{"formula": "Na₄H₂O₂BrCl", "sg": "Pm", "xc": "r²SCAN", "Cl–neighbour distance averaged over the 7 closest atoms [angstrom]": 2.833, "Br–neighbour distance averaged over the 7 closest atoms [angstrom]": 2.884}